Computed values

| compound | symmetry | case | method | result | observed |
|---|---|---|---|---|---|
| O8Sr3V2 | R-3m, No. 166 | - | r2SCAN+U | volumetric mass density 4.47 g/cm^3 | - |
| HgO2Tl2 | C2/m, No. 12 | - | r2SCAN+rVV10 | bulk elastic modulus 29 GPa | - |
| LaAuGa3 | I4mm | - | r2SCAN | magnetization M 0.00 μB/atom | - |
| HgMnSnSe4 | P222 | - | r2SCAN | site magnetic moment (max.) 4.28 Bohr magnetons; saturation magnetization 0.00 T; lowest energy among non-FM spin configurations, referenced to FM -17 meV per magnetic atom | - |
| InPd3 | Pm-3m, No. 221 | - | r2SCAN | magnetization M 0.00 μB/atom | - |
| ClIMn | C2/m, No. 12 | - | r2SCAN+U | magnetization M 0.00 μB/atom | - |
| H2PtSr | R-3m, No. 166 | - | HSE06 | theoretical Eg^dir 1.87 eV; volumetric mass density 6.96 g/cm^3; decomposition energy (negative if stable) 44 meV atom⁻¹ | - |
| Ba2CO6Si | P1, No. 1 | - | r2SCAN | average volume per atom 16.0 Å³ per atom | - |
| B4Be2Ti5 | Immm, No. 71 | - | a learned potential, which relaxed it where DFT didn't | MLIP-relaxed volume 10.83 Å³ per atom; energy of formation from structural optimisation using only a machine-learning force field -0.619 eV per atom; ΔE_hull from MLFF-only structural relaxation 23 meV atom⁻¹ | - |
| Al2CrSe4 | I-4, No. 82 | - | r2SCAN | magnetization M 0.57 μB/atom | - |
| AlBe4Fe | F-43m, No. 216 | - | PBE | volumetric mass density 3.67 g/cm^3; decomposition energy (negative if stable) -70 meV atom⁻¹; cohesive energy Ec 4.11 eV per atom; density of states at the Fermi energy 0.59 per eV per atom | - |
| Cl4TcTl | C2/m, No. 12 | - | r2SCAN | ΔHf -1.02 eV per atom | - |
| ZnTiN2 | Pmc21 | - | r2SCAN | bulk elastic modulus 172 GPa | - |
| Co2InSe3 | I-4m2 | - | r2SCAN | volumetric mass density 5.54 g/cm^3; decomposition energy (negative if stable) 59 meV atom⁻¹; cohesive energy Ec 3.62 eV per atom; density of states at the Fermi energy 0.19 per eV per atom | - |
| ISY | Pmmn, No. 59 | - | r2SCAN+rVV10 | average volume per atom 34.0 Å³ per atom | - |
| GaNaO2 | Pna21, No. 33 | - | r2SCAN | volumetric mass density 3.95 g/cm^3; decomposition energy (negative if stable) -118 meV atom⁻¹; cohesive energy Ec 4.46 eV per atom | density = 3.91 g/cm³ (β-NaFeO2 type) |
| CsF6K2Mo | F-43m, No. 216 | - | r2SCAN+U | site magnetic moment (max.) 1.74 Bohr magnetons; saturation magnetization 0.18 T; lowest energy among non-FM spin configurations, referenced to FM 0.0 meV per magnetic atom | - |
| F3LiV | I4122, No. 98 | - | r2SCAN | theoretical band-gap energy 1.87 eV | - |
| LiLaAu4O8 | I-4 | - | HSE06 | theoretical band-gap energy 3.12 eV | - |
| Co2Ge3S4Se4 | I-4, No. 82 | - | r2SCAN | site magnetic moment (max.) 2.24 Bohr magnetons; saturation magnetization 0.00 T; lowest energy among non-FM spin configurations, referenced to FM -120 meV per magnetic atom | - |
| LaPSY | I41md, No. 109 | - | r2SCAN | magnetization M 0.00 μB/atom | - |
| Cs3Fe4O16P4 | Pm, No. 6 | - | r2SCAN | average volume per atom 17.7 Å³ per atom | - |
| ordered CoSe0.5S1.5 | Pm, No. 6 | transition: Curie | PBE linear response, mean field | Curie temperature TC in the mean-field approximation (linear-response method) 429 K | - |
| Ti4Ni5Sb5 | I-4 | - | PBE | average volume per atom 18.4 Å³ per atom | - |
| Cl6LiTl2W | Fm-3m, No. 225 | - | r2SCAN+rVV10 | volumetric mass density 5.63 g/cm^3; decomposition energy (negative if stable) 53 meV atom⁻¹; cohesive energy Ec 3.57 eV per atom | - |
| Ba2Cl6NaRb | Fm-3m, No. 225 | - | PBEsol | average volume per atom 30.6 Å³ per atom | - |
| BeNNiSc | P4/nmm, No. 129 | - | PBE | shear modulus μ 86 GPa; modulus of elasticity in tension 218 GPa | - |
| LiY2SbO6 | P21/c | - | PBE | decomposition energy (negative if stable) 29 meV atom⁻¹ | - |
| GaRe2V | P4/mmm, No. 123 | spin-paired calculation | r2SCAN | theoretical band-gap energy 0.00 eV | - |
| FeH7Sc | R3m, No. 160 | - | r2SCAN | average volume per atom 7.0 Å³ per atom | - |
| Pd3RbTl | R-3m, No. 166 | - | r2SCAN | volumetric mass density 6.53 g/cm^3; decomposition energy (negative if stable) 170 meV atom⁻¹; cohesive energy Ec 3.05 eV per atom; density of states at the Fermi energy 0.36 per eV per atom | - |
| FMnO3Ta | P21, No. 4 | double counting: following, kelvin: 600 | PBEsol+DMFT at 600 K, paramagnetic | paramagnetic DMFT band gap 3.0 eV; largest long-lived local moment of the paramagnet along a single axis from dynamical mean-field theory 4.9 Bohr magnetons; highest DMFT-calculated instantaneous local moment along the quantization axis 4.87 Bohr magnetons | - |